DFT results

| Crystal | Case | Theory | Remark | Magnetization M [Bohr magnetons per atom] |
|---|---|---|---|---|
| Fe | (0001) thin film, ~10 Å thick, outermost Fe replaced by Co | optB88-vdW | doubtful | 0.69 |